Computed values

## gaseous La(iPr-fmd)2, name: bis(N,N'-diisopropylformamidinato)lanthanum
ωB97M-V//ωB97X-D3(BJ) results
La 5d share of the orbital emptied by vertical ionization: 45 %
La 6s share of the orbital emptied by vertical ionization: 42 %
share of the orbital emptied by vertical ionization that lies outside the free atoms' occupied shells: 10 %
root-mean-square radius of the orbital emptied by vertical ionization: 2.2 Å

## gaseous La(CF3)2, name: bis(trifluoromethyl)lanthanum
ωB97M-V//ωB97X-D3(BJ) results
La 5d share of the orbital emptied by vertical ionization: 52 %
La 6s share of the orbital emptied by vertical ionization: 40 %
share of the orbital emptied by vertical ionization that lies outside the free atoms' occupied shells: 8 %
root-mean-square radius of the orbital emptied by vertical ionization: 2.1 Å